[ωB97M-V//ωB97X-D3(BJ)] unimolecular decomposition of the free CrOF2 cation to F + CrOF⁺ (remark: not checked against measurements): dissociation energy at 0 K = 2.91 eV
[harmonic transition-state theory on rev-vdW-DF2] Mo(PF)F2(a) → Mo(PF)F(a) + F(a) on the Mo(110) facet (remark: this method missed its lab check on barriers): log10 of the forward rate constant in s⁻¹ (200 °C) = 10.0, log10 of the forward rate constant in s⁻¹ (300 °C) = 10.3, log10 of the forward rate constant in s⁻¹ (400 °C) = 10.5, log10 of the backward rate constant in s⁻¹ (300 °C, per site at unit coverages) = 8.3
[r2SCAN-D4/SMD//B3LYP-D4] Si nitride Si-N bond cleavage by H2PO4⁻ (Si(NH2)2(OH)-NHSiH3 cluster, aqueous phase), 3 further explicit waters, etchant at 1 mol/L, associative path (remark: this method missed its lab check; ωB97M-V's Si-N barriers are far below those from measured etch rates): Gibbs energy barrier at 25 °C (largest rise from the reactants or any minimum reached first) = 33.3 kJ/mol, log10 of the Eyring rate per bond in s⁻¹ (25 °C, 1 mol/L of etchant) = 7.0
[hybrid DFT (HSE06)] V_O+2H complex in a-InGaZnO (In:Ga:Zn = 1:4:1), mean over sites (remark: a learned potential made the glass; not checked against measurements; the RPA puts such levels lower in energy): transition level below conduction band (+2/0) = -0.18 eV, transition level below conduction band (+2/0, after any downhill hop at each charge) = -0.10 eV
[HSE06 on r2SCAN geometries] amorphous InGaZnO4 cooled from the melt at 270 K/ps, O atom (bonded to 1 Ga and 2 Zn; 3.33 Å from the defect) at an O vacancy holding one H (charge +1; as H on metal; the missing O was bonded to 1 In, 1 Ga and 2 Zn; nearest metals Ga at 1.9 Å, In at 2.2 Å, Zn at 2.3 Å, Zn at 2.5 Å and Zn at 3.6 Å) (remark: such values missed their lab check; a learned potential made the glass; includes a lasting rearrangement of the glass): quadrupole coupling C_Q of ¹⁷O = 5.28 MHz
[HSE06 + Boltzmann transport with a constant mean free path] Hf2InC MAX phase (P63/mmc), r2SCAN structure (remark: the same calculation in r2SCAN missed its lab check; the mean Hall coefficient's sign depends on the scattering that is assumed; so anisotropic that a polycrystal's value can lie far from the mean): ordinary weak-field Hall coefficient at 295 K (negative if electron-like) (field along a) = -0.283 ×10⁻¹⁰ m³/C, ordinary weak-field Hall coefficient at 295 K (negative if electron-like) (field along c) = 3.53 ×10⁻¹⁰ m³/C, ordinary weak-field Hall coefficient at 295 K (negative if electron-like) (averaged over directions) = 0.988 ×10⁻¹⁰ m³/C
[scalar-relativistic CCSD(T)] pair of neutral He and La atoms in vacuum, lowest electronic state found, spin-unrestricted (remark: unlike r2SCAN's): net number of unpaired spins (0.1 Å apart) = 3, net number of unpaired spins (0.15 Å apart) = 1, net number of unpaired spins (0.2 Å apart) = 1, net number of unpaired spins (0.3 Å apart) = 1, net number of unpaired spins (0.5 Å apart) = 1, net number of unpaired spins (0.6 Å apart) = 1
[HSE06+D3(BJ)//r2SCAN+rVV10] In4 cluster on defective freestanding 1L-MoS2, with 1 of every 16 top-face S atoms missing, lowest form found, unreacted with the surface (remark: the same calculation in r2SCAN+rVV10 missed its lab check; each separated part has a vacancy of its own; the flat form isn't level): energy to split into adsorbed clusters of 2 and 2 atoms = -0.80 eV
[PBE0-D3(BJ)] the gas-phase reaction [GaF3]2 → 2 GaF3: dissociation enthalpy at 298 K = 160.0 kJ/mol, reaction entropy at 298 K and 1 bar = 166 J/(mol K)
[HSE06-D3//r2SCAN+rVV10] SiH2(NEt2)2 adsorbed on bare monoclinic ZrO2(-111), coverage 0.75 per nm², intact (remark: not checked against measurements): adsorption energy (negative if bound) = -2.42 eV
[r2SCAN+rVV10//rev-vdW-DF2] the reaction Ni(iPr-amd)* → Ni(CH3CH(CH3)NC(CH3)NC(CH3)CH3)* + H* on Al/Ni-terminated NiAl(110), iPr-amd: N,N'-diisopropylacetamidinate (remark: the same calculation in rev-vdW-DF2 missed its lab check): activation barrier from the adsorbed reactant = 1.29 eV
[rev-vdW-DF2] solid Y(C5HMe4)3 (C5HMe4 has SMILES Cc1c(C)c(C)[cH-]c1C), molecular crystal, space group R-3, 2 formula units per primitive cell (remark: this method missed its lab check on differences between like compounds; probably too high, as the crystal has no thermal expansion or disorder): sublimation entropy at 298 K and 1 bar = 237 J/(mol K)
[CCSD(T)//ωB97X-D3(BJ)] electron-impact fragmentation of IrBr2 gas into the cation IrBr⁺ and the atomic anion Br⁻ (remark: not checked against measurements): thermochemical threshold energy at 0 K = 8.96 eV
[PBEsol on r2SCAN geometries] CuAl2 (I4/mcm): formation energy = -0.17 eV per atom [lab value: formation enthalpy = -40.2 kJ/mol (θ)]
[ωB97M-V/SMD//B3LYP-D4] aqueous-phase reaction of HF2⁻ with GeHF2-GeH3 (Ge cluster model) that breaks the Ge-Ge bond, 3 further explicit waters, etchant at 1 mol/L, an alternative to the lowest path found, associative path (remark: this method missed its lab check; rough, as a constrained structure stands in for a saddle; ωB97M-V's barriers for Ge and SiGe are far above those from measured etch rates): Gibbs energy barrier at 25 °C (largest rise from the reactants or any minimum reached first) = 135.3 kJ/mol
[optB88-vdW//rev-vdW-DF2] the reaction SiICH3* → CH3* + SiI* on Si-terminated Mo3Si(110) (remark: the same calculation in rev-vdW-DF2 missed its lab check): activation barrier from the adsorbed reactant = 1.42 eV
[CCSD(T)//ωB97X-D3(BJ)] the gas-phase dissociative electron attachment e⁻ + Bi(SH) → Bi + SH⁻ (remark: not checked against measurements): thermochemical threshold energy at 0 K = -0.13 eV
[r2SCAN+rVV10] Al adatom on free-standing 1T-phase PtSe2 monolayer with a single Pt monovacancy, where it lands from below: Bader charge of Al = 1.79 e, Hirshfeld moment of Al = 0.03 μB, net spin moment = 1 μB, shortest Al-Se distance = 2.45 Å
[transition-state theory on r2SCAN on r2SCAN+rVV10 geometries] SiO2 (amorphous, ordinary density, from bond switching), one CO molecule (remark: not checked against measurements; the glass is a bond-switching model; uncertain by an order of magnitude or more; a real film may be far more permeable): log10 of the permeability in mol/(m s Pa) (dilute gas, 25 °C, median over 5 cells) = -31.8, log10 of the permeability in mol/(m s Pa) (dilute gas, 200 °C, median over 5 cells) = -25.9, log10 of the permeability in mol/(m s Pa) (dilute gas, 400 °C, median over 5 cells) = -22.8, log10 of the permeability in mol/(m s Pa) (dilute gas, 900 °C, median over 5 cells) = -19.5
[CCSD(T)//ωB97X-D3(BJ)] the gas-phase ion-pair formation e⁻ + MgMe(NH2) → Mg(NH2)⁺ + CH3⁻ + e⁻ (remark: not checked against measurements): thermochemical threshold energy at 0 K = 9.78 eV
[HSE06 on r2SCAN geometries] amorphous InGaZnO_x (In/Ga/Zn molar ratio 2/1/2), O atom (bonded to 1 Ga and 3 Zn; 3.67 Å from the defect) at interstitial H (charge +1; as a hydroxyl; nearest metals Zn at 2.5 Å, Zn at 2.5 Å, Zn at 2.5 Å, In at 2.6 Å and In at 2.7 Å) (remark: such values missed their lab check; a learned potential made the glass; the structure isn't a minimum in HSE06): quadrupole coupling C_Q of ¹⁷O = 2.76 MHz
[DD-RSH-CAM] 4H-SiC, calcium at the carbon position (Ca_{C}), on the 2b site with 4 Si neighbours at a mean 1.88 Å: distance from the Ca atom to its nearest neighbour, C (charge -2) = 2.49 Å, displacement of the Ca atom from the lattice site (charge -2) = 0.85 Å
[DFT (r2SCAN)] additional copper atom in the amorphous WO3 matrix, Fermi level at mid-gap (remark: not checked against measurements; a learned potential made the glass): most stable charge state = 2 e
[rev-vdW-DF2] bare (001) surface of the monoclinic polymorph of HfO2, ordered monolayer of the phosphonic acid C6H7O3P (R-PO(OH)2 → RPO3H* + H*, R = phenyl, H* on a surface anion), 2.53 molecules per nm², 2 per cell (remark: not checked against measurements; protons moved, so the layer isn't quite the equation's product; includes a rearrangement of the surface): reaction energy per molecule (from the uncoated surface and the gas, negative if favourable) = -4.04 eV, reaction energy per area (from the uncoated surface and the gas, negative if favourable) = -10.2 eV/nm²
[B2GP-PLYP-D3(BJ)//ωB97X-D3(BJ)] gas-phase dissociative electron attachment e⁻ + Ga(SMe)3 → Ga(SMe)2 + SMe⁻ (remark: not checked against measurements): thermochemical threshold energy at 0 K = 1.63 eV
[ωB97X-D3(BJ)] gaseous RhF⁺, quartet, cation of: rhodium monofluoride: Hirshfeld charge on the Rh atom = 1.14 e, Hirshfeld charge on the F atom = -0.14 e, Hirshfeld spin population on the Rh atom = 2.56, Hirshfeld spin population on the F atom = 0.44
[PBE0-D3(BJ)/SMD//B3LYP-D4 with no outer waters] complexation reaction [Ga(H2O)6]³⁺ + C2H7NO = [Ga(C2H7NO)(H2O)4]³⁺ + 2 H2O in water, ligand, in any protonation state: ethanolamine (remark: the same calculation in ωB97M-V/SMD missed its lab check; the method's mean absolute error on like measurements is 8.8 log units): log10 of the binding constant at 25 °C = 10.4
[r2SCAN+rVV10] porous organosilicate glass (SiCOH) with two methyl groups to three Si (modelled as Si27C18O45H54), reaction Si-CH3 + H2 → Si-H + CH4 of one molecule with one Si-CH3 bond, at one 1.83 Å bond picked for a low product, with the attacked Si bonded to 3 O and 1 C, and the leaving C to 3 H and 1 Si at angles of 110°, 110° and 111° to the bond (remark: this method missed its lab check on reaction energies; the glass is a bond-switching model): free energy of reaction (each gas at 1 bar, with the by-product removed to the gas, 25 °C) = -0.02 eV, free energy of reaction (each gas at 1 bar, with the by-product removed to the gas, 400 °C) = -0.09 eV, free energy of reaction (each gas at 1 bar, with the by-product removed to the gas, 900 °C) = -0.13 eV
[rev-vdW-DF2] C6H6* on Ru(0001), 1.59 nm² cell (remark: not checked against measurements): mean adsorption energy per adsorbate (negative if bound) (0.6 per nm²) = -2.46 eV, mean adsorption energy per adsorbate (negative if bound) (1.3 per nm²) = -2.32 eV, mean adsorption energy per adsorbate (negative if bound) (1.9 per nm²) = -2.21 eV, mean adsorption energy per adsorbate (negative if bound) (2.5 per nm²) = -2.08 eV
[PBE0-D3(BJ)] gas-phase reaction RuCpEt(CO)2 + SiH4 → RuCpH(CO)2 + SiH3Et (remark: not checked against measurements): reaction enthalpy at 298 K = -65.2 kJ/mol, reaction entropy at 298 K and 1 bar = 30 J/(mol K)
[rev-vdW-DF2] reaction Ti(C6H6)* → Ti(cyclo[CCHCHCHCHCH])* + H* on N/Ti-terminated TiN(100) (remark: this method missed its lab check): activation barrier from the adsorbed reactant = 1.53 eV
[ωB97M-V/SMD//B3LYP-D4] aqueous reaction HF + H16GeSi9 (SMILES [SiH2]1[SiH]2[SiH2][SiH]3[SiH2][SiH]1[SiH2][GeH]([SiH2]2)[SiH2]3) → H17FGeSi9 (SMILES [F][GeH]1[SiH2][SiH]2[SiH2][SiH]([SiH3])[SiH2][SiH]([SiH2]2)[SiH2]1), undissociated molecules at 1 mol/L in pure water, no explicit solvent (remark: checked against only a few measurements; the continuum hydrates HF too weakly): Gibbs energy of reaction at 25 °C = 8.1 kJ/mol, electronic energy of reaction = -16.0 kJ/mol